Simulation summary

[r2SCAN+rVV10] wurtzite GaN co-doped with Zn (25% of cation sites) and Ge (25% of cation sites), zero stress, one Ga₂₄Zn₁₂Ge₁₂N₄₈ special quasirandom structure (SQS) (remark: not checked against measurements): k_t^2 = 1.3 %
[DFT (PBEsol)] wurtzite GaN co-doped with Be (25% of cation sites) and Ge (25% of cation sites), zero stress, one Ga₂₄Be₁₂Ge₁₂N₄₈ special quasirandom structure (SQS) (remark: not checked against measurements): k_t^2 = 0.7 %